Task: estimate the PBEsol result for GaAl2P3 (gallium aluminum phosphide) (space group Cc).
Answer: atomic volume 20.4 A^3/atom

Q: What does r2SCAN give for ordered Ag3PTe0.5S3.5 (space group Pm)?
A: The atomic volume is 22.2 A^3/atom.